Computed values

| Compound | Space group | Functional | net magnetic moment μ [μB per atom] |
|---|---|---|---|
| FePtNi2 | P-6m2, hexagonal | DFT-LDA | 1.03 |
| Fe4CoNi2 | R-3m | AM05 | 1.98 |